First-principles data

crystal	symmetry	case	method	remark	result
thallium copper hafnium selenide (Tl2Cu2Hf3Se8)	C2/m, #12	(100) slab, outermost layer Se, subsurface Tl	r²SCAN+rVV10	-	tensile surface stress averaged over directions 0.7 N/m
V2TbK2RbO8(01-11) surface	P-3m1, #164	outermost layer half a plane of Rb, subsurface KO, from the bulk band edges	HSE	4f levels left out	ionization potential 5.96 eV